First-principles data

| compound | space group | functional | interband part of Im ε(ω) at a photon energy of 3 eV | interband part of Im ε(ω) at a photon energy of 5 eV |
|---|---|---|---|---|
| LaNiO2 (lanthanum nickel oxide) | P4/mmm | r²SCAN+U | 3.2 | 3.8 |